Q: What does r2SCAN+rVV10 shifted to the HSE06 gap give for Rb<sub>2</sub>LiPS<sub>4</sub> (space group P-1, triclinic)?
A: The RI (long-wavelength limit) is 1.96, the optical permittivity ε$_{opt}$ is 3.83, the real refractive index (589 nm) is 2.01, the Δn(λ → ∞) is 0.010, the birefringence Δn at 589 nm is 0.011 and the Abbe's number is 24.